Computed values

AM05 run on NaGeSb (R3m) (remark: doubtful: it includes the strain energy of another functional's geometry) finished: E_form = -0.17 eV/atom
SevenNet-l3i5 (machine-learned potential) run on TaTiO4 (I4_1md, #109) finished: E_form = -2.86 eV/atom
DFT (PBEsol) run on WTiSi (P4/nmm, #129) finished: E_form = -0.45 eV/atom
HSE06 hybrid DFT run on CuPtBa2 (Amm2, #38) (remark: doubtful: it includes the strain energy of another functional's geometry) finished: E_form = -0.45 eV/atom
DFT (PBEsol) run on Sn7Si (P-43m, #215) finished: E_form = 0.05 eV/atom
r2SCAN meta-GGA run on CuRu4Ti3 (Pmmm, #47) finished: E_form = -0.54 eV/atom
HSE06 hybrid DFT run on AlMoSb (I4mm, #107) (remark: doubtful: it includes the strain energy of another functional's geometry) finished: E_form = -0.22 eV/atom
HSE06 hybrid DFT run on Ni2HfLa (Amm2, #38) finished: E_form = -0.26 eV/atom
PET-MAD-S 1.6 (machine-learned potential) run on Mo5W3 (P4mm, #99) finished: E_form = 0.00 eV/atom
GAM run on CuYOS (R-3m, #166) finished: E_form = -1.68 eV/atom
HSE06 hybrid DFT run on Li3NaO2 (P-4m2, #115) (remark: doubtful: it includes the strain energy of another functional's geometry) finished: E_form = -1.64 eV/atom
HSE06 hybrid DFT run on MnHfGe (P-62m, #189) finished: E_form = -0.57 eV/atom
PET-OMat-S (machine-learned potential) run on SrLi2I4 (C2/m, #12) finished: E_form = -1.54 eV/atom
rVV10 run on BiAsTe2S (P2/m) finished: E_form = -0.19 eV/atom
AM05 run on In2S2Te (I4_1md, #109) finished: E_form = -0.47 eV/atom
r2SCAN meta-GGA run on Ni9Pt2Mn (P-3m1, #164) finished: E_form = -0.13 eV/atom
DFT-LDA run on Hg2Cd2SnSe5 (I-4m2, #119) finished: E_form = -0.29 eV/atom
PET-OMat-S (machine-learned potential) run on AgBa2N (R3m, #160) finished: E_form = -0.33 eV/atom
PET-OMAD-S (machine-learned potential) run on V2NbTa3C6 (P3m1, #156) finished: E_form = -0.60 eV/atom
r2SCAN meta-GGA run on Ti2TaSi3C6 (P3m1, #156) finished: E_form = -0.20 eV/atom
r2SCAN meta-GGA run on Bi2EuLi3S6 (C2/m, #12) finished: E_form = -1.18 eV/atom
MACE-MPA-0 (machine-learned potential) run on Zn3PbTeS3 (Pm, #6) finished: E_form = -0.54 eV/atom
vdW-DF-C09 run on Ag5Co (P4/mmm, #123) (remark: doubtful: it includes the strain energy of another functional's geometry) finished: E_form = 0.20 eV/atom
SevenNet-0 (machine-learned potential) run on Ga2AlLaO6 (R-3, #148) finished: E_form = -2.56 eV/atom
PET-OMat-S (machine-learned potential) run on CGe3 (P-4m2, #115) finished: E_form = 0.51 eV/atom
SevenNet-0 (machine-learned potential) run on FeMn2Mo3W3Nb3 (Imm2, #44) finished: E_form = -0.05 eV/atom
r2SCAN+D3(BJ)-ATM run on Ca2In4SO7 (R3m) (remark: doubtful: it includes the strain energy of another functional's geometry) finished: E_form = -2.11 eV/atom
DFT (PBEsol) run on Al2PdZr (Cmcm, #63) finished: E_form = -0.74 eV/atom
MACE-MPA-0 (machine-learned potential) run on LiSnAs (R-3m) (remark: doubtful: it includes the strain energy of another functional's geometry) finished: E_form = -0.37 eV/atom
DFT-LDA run on Au2LaSrP2 (P-3m1, #164) finished: E_form = -1.03 eV/atom
r2SCAN meta-GGA run on In2Sc3N5 (Immm, #71) finished: E_form = -1.28 eV/atom
rev-vdW-DF2 run on HfGe2 (Fddd, #70) finished: E_form = -0.44 eV/atom